Cl8 K1 Na1 Y2 [P2/m] / r2SCAN+rVV10 / nearest neighbours (Y–Cl) 2.58 Å / nearest neighbours (Na–Cl) 2.74 Å / nearest neighbours (K–Cl) 2.97 Å
Ba1 Ge3 Zn1 [I4mm] / r2SCAN / nearest neighbours (Zn–Ge) 2.59 Å / nearest neighbours (Ba–Ge) 3.45 Å
Cs2Sb4S7 [P21/c] / r2SCAN+rVV10 / nearest neighbours (Sb–S) 2.38 Å / nearest neighbours (Cs–S) 3.46 Å
Cl6 Cs1 Na1 Np1 [P-31c] / r2SCAN+U / nearest neighbours (Np–Cl) 2.62 Å / nearest neighbours (Na–Cl) 2.80 Å / nearest neighbours (Cs–Cl) 3.50 Å
Cs5 F4 I1 [C2/m] / r2SCAN+rVV10 / nearest neighbours (Cs–F) 2.84 Å / nearest neighbours (Cs–I) 3.82 Å
Ca12 Cu5 Mg1 [Immm] / r2SCAN / nearest neighbours (Cu–Cu) 2.43 Å / nearest neighbours (Ca–Cu) 2.99 Å / nearest neighbours (Ca–Mg) 3.60 Å
YbCmTe3 [Cmcm] / r2SCAN+rVV10 / nearest neighbours (Yb–Te) 2.96 Å / nearest neighbours (Cm–Te) 3.10 Å
Ag2 S1 Sr6 [P21/c] / r2SCAN / nearest neighbours (Sr–S) 2.95 Å / nearest neighbours (Sr–Ag) 3.26 Å
TlCu2SnCl8 [P-1] / r2SCAN+U+rVV10 / nearest neighbours (Cu–Cl) 2.22 Å / nearest neighbours (Sn–Cl) 2.39 Å / nearest neighbours (Tl–Cl) 3.16 Å
Hf3 Ru2 [P4/mmm] / r2SCAN / nearest neighbours (Hf–Ru) 2.79 Å / nearest neighbours (Hf–Hf) 3.10 Å
B4 Mg2 Ru5 [Pbam] / r2SCAN / nearest neighbours (B–B) 1.90 Å / nearest neighbours (Ru–B) 2.16 Å / nearest neighbours (Mg–Ru) 2.59 Å
Ba6CmO8 [Fm-3m] / r2SCAN / nearest neighbours (Cm–O) 2.28 Å / nearest neighbours (Ba–O) 2.73 Å
Ca6 O8 Sb1 [Fm-3m] / r2SCAN / nearest neighbours (Sb–O) 2.14 Å / nearest neighbours (Ca–O) 2.39 Å
Cu1 Nd2 S5 Sc1 [Cmc21] / r2SCAN / nearest neighbours (Cu–S) 2.26 Å / nearest neighbours (Sc–S) 2.47 Å / nearest neighbours (Nd–S) 2.84 Å
Ag5 Au3 S4 [P1] / r2SCAN / nearest neighbours (Au–S) 2.31 Å / nearest neighbours (Ag–S) 2.43 Å
Ge3 Mn1 V12 [Pmmm] / r2SCAN / nearest neighbours (V–V) 2.23 Å / nearest neighbours (V–Mn) 2.59 Å / nearest neighbours (V–Ge) 2.62 Å
La3 Pb13 Rh4 [Pm-3n] / r2SCAN / nearest neighbours (Rh–Pb) 2.76 Å / nearest neighbours (Pb–Pb) 3.14 Å / nearest neighbours (La–Pb) 3.53 Å
Ca2Rh4SnGe3 [P-4m2] / r2SCAN / nearest neighbours (Rh–Ge) 2.44 Å / nearest neighbours (Rh–Sn) 2.58 Å / nearest neighbours (Ca–Rh) 3.23 Å
Cs2Mg3SnAs4 [Cm] / r2SCAN+rVV10 / nearest neighbours (Mg–As) 2.58 Å / nearest neighbours (Sn–As) 2.61 Å / nearest neighbours (Cs–As) 3.57 Å
F6 Ge1 Tl2 [P-3m1] / r2SCAN / nearest neighbours (Ge–F) 1.81 Å / nearest neighbours (Tl–F) 2.96 Å
Br9 Nb2 S4 Tl5 [Immm] / r2SCAN+rVV10 / nearest neighbours (S–S) 2.01 Å / nearest neighbours (Nb–S) 2.50 Å / nearest neighbours (Nb–Br) 2.68 Å / nearest neighbours (Tl–Br) 3.20 Å
Ti2CoPdCu2Al2 [P-4m2] / r2SCAN / nearest neighbours (Ti–Co) 2.56 Å / nearest neighbours (Ti–Cu) 2.56 Å / nearest neighbours (Co–Al) 2.58 Å / nearest neighbours (Cu–Al) 2.58 Å / nearest neighbours (Pd–Al) 2.63 Å
Sm3 Tl5 [Cmcm] / r2SCAN / nearest neighbours (Sm–Tl) 3.13 Å / nearest neighbours (Tl–Tl) 3.13 Å
Ga2 Ni1 O4 [Cm] / r2SCAN+U / nearest neighbours (Ga–O) 1.85 Å / nearest neighbours (Ni–O) 1.96 Å